{"formula": "MgNaTeI", "sg": "P3m1", "xc": "PET-OMAD-S (machine-learned potential)", "remark": "without LO-TO splitting", "highest-frequency Γ mode without LO–TO splitting [cm⁻¹]": 268}
{"formula": "Ru3Ir", "sg": "P63/mmc", "xc": "MS2", "ΔEf [eV/atom]": -0.1}
{"formula": "In2AuPd", "sg": "P4/mmm", "case": "external pressure of 15 GPa", "xc": "SevenNet-l3i5 (machine-learned potential)", "remark": "doubtful: it relaxed to a cell whose proportions differ from the given one's by over 8%", "cell volume per atom [A^3/atom]": 17}
{"formula": "Sn5Mg", "sg": "P-6m2", "xc": "HSE06", "ΔEf [eV/atom]": 0.1}
{"formula": "GaPtCoTi", "sg": "I-4m2", "xc": "PBEsol", "remark": "without LO-TO splitting", "highest-frequency Γ mode without LO–TO splitting [cm⁻¹]": 287}
{"formula": "CoMn3Tb2Si4", "sg": "C222", "xc": "PBEsol+DMFT", "largest paramagnetic-state d-shell local moment at long times [μB]": 1.926, "maximum short-time (τ = 0) d-shell moment [μB]": 2.566}
{"formula": "MgO2", "sg": "Pa-3", "xc": "LDA", "cell volume per atom [A^3/atom]": 9}
{"formula": "Sn3GaC3N", "sg": "Pm", "xc": "SevenNet-0 (machine-learned potential)", "remark": "without LO-TO splitting", "highest-frequency Γ mode without LO–TO splitting [cm⁻¹]": 718}
{"formula": "ordered Rb0.5Cs0.5ScS2", "sg": "P-6m2", "xc": "LDA", "cell volume per atom [A^3/atom]": 23}
{"formula": "RhCoNb10", "sg": "C2/m", "case": "+3% isotropic strain within the (100) plane", "xc": "rVV10", "D(E) averaged from about 0.4 eV below to about 0.4 eV above EF [states/eV per atom]": 0.994}
{"formula": "TiTaC2", "sg": "Pmmn", "xc": "AM05", "calculated band-gap energy [eV]": 0.0}
{"formula": "Sn2F3I", "sg": "Cmcm", "xc": "DD-PBE0", "calculated direct gap Eg,dir [eV]": 3.944}
{"formula": "Ag4SiGeTe6", "sg": "Cm", "xc": "r²SCAN", "lowest optical phonon frequency at Γ (imaginary shown as negative) [cm⁻¹]": 23.53}
{"formula": "In2GaAl3Sb6", "sg": "P3m1", "xc": "HSE06", "calculated band-gap energy [eV]": 0.6}
{"formula": "Cs4RbCuO2Te", "sg": "P4/mmm", "case": "on the lattice of Cs4RbCuO2Se", "xc": "HSE06", "calculated direct gap Eg,dir [eV]": 2.031}
{"formula": "Pd2PtIn", "sg": "P4/mmm", "xc": "SCAN", "D(E) averaged from about 0.2 eV below to about 0.2 eV above EF [states/eV per atom]": 0.736, "average Fermi velocity [10⁵ m/s]": 3.906}
{"formula": "TiNb4", "sg": "C2/m", "xc": "PET-OMat-S (machine-learned potential)", "ΔEf [eV/atom]": 0.0}
{"formula": "Ru5Ge", "sg": "P2/m", "case": "uniaxially strained by -1% along [010]", "xc": "r²SCAN", "remark": "without LO-TO splitting", "highest-frequency Γ mode without LO–TO splitting [cm⁻¹]": 245}
{"formula": "SnGe4C", "sg": "I-4m2", "case": "+1.5% isotropic strain within the (001) plane", "xc": "HSE06", "calculated band-gap energy [eV]": 0.0}
{"formula": "ZnCdMgS3", "sg": "P63mc", "xc": "r2SCAN+rVV10", "me* [m_e]": 0.20}
{"formula": "MgCu2GeTe4", "sg": "I-42m", "case": "at 8 GPa", "xc": "HISS", "cell volume per atom [A^3/atom]": 25}
{"formula": "Al6GaSb7", "sg": "R3m", "xc": "PBEsol", "lowest optical phonon frequency at Γ (imaginary shown as negative) [cm⁻¹]": 27.58}
{"formula": "ordered Hf0.5Zr0.5Cu", "sg": "P4mm", "xc": "LAK", "cell volume per atom [A^3/atom]": 18}
{"formula": "PbTiS2Se2", "sg": "P3m1", "xc": "r2SCAN+rVV10", "D(E) averaged from about 0.4 eV below to about 0.4 eV above EF [states/eV per atom]": 0.243}